Calculated properties

| Compound | Space group | Case | Theory | Remark | Result |
|---|---|---|---|---|---|
| monoclinic hafnium oxide | P21/c | V_O-F_O complex, charge -1, on the O site with 4 Hf at 2.14 to 2.25 Å and the O site with 3 Hf at 2.04 to 2.14 Å, atom: Hf with 5 O at 2.07 to 2.25 Å and 1 F at 2.22 Å, 1.9 Å from the defect | HSE06 ΔSCF on r²SCAN geometries | such values missed their lab check, which had only other elements; the frozen core may make Hf's shifts 10 to 20% too large | change in hafnium 4f binding energy from its perfect-crystal value -2.39 eV |
| orthorhombic HfO2(100) slab supported on non-crystalline Al2O3 | - | Hf atom (bonded to 7 O at 2.03 to 2.28 Å; 6.4 Å into the orthorhombic HfO2 from the interface) in a stack | HSE06 ΔSCF | atoms' shifts narrowly missed their lab check; one small model of the interface; the frozen core made Hf's shifts 21% too large in test molecules | Hf 4f binding energy minus its mean value inside the orthorhombic HfO2 0.04 eV |
| HfZrO4 | Pc | F on O's site next to Si on Hf's site, polar orthorhombic phase, Hf and Zr in alternate (001) planes, charge +1, on the O site with 2 Hf at 2.04 to 2.13 Å and 1 Zr at 2.17 Å, atom: Hf with 1 F at 2.07 Å and 6 O at 2.10 to 2.22 Å, 2.1 Å from the defect | r²SCAN ΔSCF | such values missed their lab check, which had only other elements; the frozen core may make Hf's shifts 10 to 20% too large | change in hafnium 4f binding energy from its perfect-crystal value 0.38 eV; Hf 4f initial-state CLS vs. defect-free bulk 0.32 eV; screening contribution to the Hf 4f binding-energy shift with respect to the pristine crystal 0.06 eV |
| amorphous HfO2 on amorphous SiO2 | - | Hf atom (bonded to 1 H at 1.80 Å and 5 O at 2.05 to 2.31 Å; bonded to the added H; 1.0 Å into the amorphous HfO2 from the interface) at interstitial H (charge -1; 0.5 Å into the amorphous SiO2 from the interface) in a stack | PBEsol ΔSCF on HSE06 geometries | atoms' shifts narrowly missed their lab check; one small model of the interface; includes a wider rearrangement of the stack; the frozen core made Hf's shifts 21% too large in test molecules | XPS binding-energy shift of Hf 4f from the same atom's defect-free value -0.37 eV; initial-state contribution to the Hf 4f core-level shift relative to the same atom without the defect -0.32 eV; final-state contribution to the Hf 4f core-level shift relative to the same atom without the defect -0.05 eV |
| monoclinic HfO2(010) between TiN(001) electrodes with 3.7 more O per nm² | - | Hf atom (bonded to 1 N at 1.99 Å and 5 O at 2.04 to 2.36 Å; bonded to the added N; 3.0 Å into the monoclinic HfO2(010) from the electrode's outer plane) at interstitial N (1.7 Å into the monoclinic HfO2(010) from the electrode's outer plane) in a stack | PBEsol ΔSCF on r²SCAN geometries | atoms' shifts narrowly missed their lab check; one small model of the interface; includes a wider rearrangement of the stack; the shift's zero is unsure by a few tenths of an eV; the frozen core made Hf's shifts 21% too large in test molecules | Hf 4f XPS chemical shift relative to the average binding energy 3–5.5 Å from the metal electrode in defect-free monoclinic HfO2(010) -0.81 eV; initial-state binding-energy shift ΔE_init of Hf 4f w.r.t. the site average in pristine m-HfO2(010) at a distance of 3 to 5.5 Å from the metal -0.54 eV; Hf 4f core-level shift due to final-state effects, taking as reference the mean line 3 to 5.5 Å from the metal in the defect-free monoclinic HfO2(010) film -0.27 eV |
| HfO2 (amorphous) on MoS2 (monolayer) | - | Hf atom (bonded to 7 O at 2.09 to 2.32 Å; 5.5 Å into the amorphous HfO2 from the interface) in a stack | r²SCAN ΔSCF on HSE06+D3(BJ) geometries | atoms' shifts narrowly missed their lab check; one small model of the interface; the frozen core made Hf's shifts 21% too large in test molecules | Hf 4f CLS vs. mean BE inside a-HfO2 0.32 eV |
| orthorhombic Hf0.5Zr0.5O2(100) on amorphous SiO2 | - | Hf atom (bonded to 7 O at 1.91 to 2.48 Å; 2.2 Å from the defect's centre; 1.1 Å into the orthorhombic Hf0.5Zr0.5O2 from the interface) at an O vacancy (charge +2; 1.8 Å into the orthorhombic Hf0.5Zr0.5O2 from the interface) in a stack | HSE06 ΔSCF | atoms' shifts narrowly missed their lab check; one small model of the interface; the alloy is an ordered stand-in; the frozen core made Hf's shifts 21% too large in test molecules | XPS binding-energy shift of Hf 4f from the same atom's defect-free value 0.76 eV |
| amorphous In3GaZn2O8 capped with amorphous HfO2 | - | Hf atom (bonded to 6 O at 1.98 to 2.22 Å; 5.5 Å into the amorphous HfO2 from the interface) in a stack | HSE06 ΔSCF | atoms' shifts narrowly missed their lab check; one small model of the interface; the frozen core made Hf's shifts 21% too large in test molecules | Hf 4f CLS vs. mean BE inside a-HfO2 0.02 eV |